[LDA] SnAuPd2Cu4 [Amm2, #38] (remark: doubtful: it includes the strain energy of another functional's geometry): energy relative to the composition-weighted average of Cu6AuSn and Pd6AuSn in their P-6m2 forms = -64.97 meV atom⁻¹